Calculated properties

1. γ-TiAl: MACE-MPA-0 (machine-learned potential) (remark: without LO-TO splitting) top zone-centre optical mode 273 cm-1
2. Nb2C (P-3m1, no. 164), ε_biax = +2.4% in the (0001) plane, all other strains zero: DFT (PBEsol) (remark: without LO-TO splitting) top zone-centre optical mode 595 cm-1
3. NbSSe, sheet, on the lattice of MoSSe: DFT (PBE) (remark: doubtful) electron work function 5.4 eV
4. Sn3Se5S, two-dimensional (2D) nanosheet, strained +2% along both in-plane axes: HSE06@PBE calculated band-gap energy 1.6 eV
5. La2FeAlO6 (P4/mmm), at 5 GPa: DFT (PBEsol) (remark: doubtful) maximum site-projected spin moment 2.141 μB
6. Al4As3Sb (Cm, no. 8), -0.5% (010) biaxial strain: GFN1-xTB (tight binding) mean atomic volume 22 A^3/atom
7. W4S5Se3 (Pm, no. 6), Pm atomic arrangement with 45% mixed pairs: r2SCAN+rVV10 (remark: doubtful: it includes the strain energy of another functional's geometry) enthalpy of formation -0.8 eV atom⁻¹
8. Hf2VN3 (Immm, no. 71), FM state: DFT (PBEsol) density of states within about 0.4 eV of the Fermi energy 0.458 states/eV per atom, DOS spin polarization near E_F 17.87 %, maximum site-projected spin moment 0.972 μB
9. LuAsSe2Te2 (P-6m2, no. 187): LDA (VWN) density of states within about 0.2 eV of the Fermi energy 0.749 states/eV per atom
10. Hf2TiN3 (P-3m1, no. 164), -3% (0001) biaxial strain: CHGNet 0.3.0 (machine-learned potential) total energy per atom referenced to zero strain 12.87 meV per atom, mean in-plane normal stress in the tension-positive convention -6.009 GPa
11. CuScSiO4 (I212121, no. 24), under 3 GPa: rev-vdW-DF2 hole conductivity effective mass (directional harmonic mean) 3.175 m_e
12. K2SeBr6 (Fm-3m, no. 225), +0.75% (001) biaxial strain: DFT (PBEsol) total energy per atom referenced to zero strain 0.184 meV per atom, mean in-plane normal stress in the tension-positive convention 0.147 GPa
13. WC-type MoN (P-6m2): r2SCAN+rVV10 density of states within about 0.2 eV of the Fermi energy 0.516 states/eV per atom, average Fermi velocity 6.599 10⁵ m/s
14. Hf4Ti2CN5 (P-3m1, no. 164): DFT (r2SCAN) enthalpy of formation -1.7 eV atom⁻¹
15. W4GaSe8 (F-43m): DFT (LDA) (remark: doubtful: the average over energy may be far from the value at the Fermi level itself, and can even change the other way) density of states within about 0.4 eV of the Fermi energy 0.391 states/eV per atom
16. RuNiGe2 (Pmc21, no. 26), ε_biax = +2.4% in the (001) plane, all other strains zero: LAK density of states within about 0.2 eV of the Fermi energy 0.210 states/eV per atom